1. rhombohedral NaHTe in R3m, rhombohedral: rev-vdW-DF2 volume 24.1 Å³/atom
2. tetragonal BeSn₄O₂(BO₃)₂ in P-4, tetragonal: DFT-r2SCAN volume 15.7 Å³/atom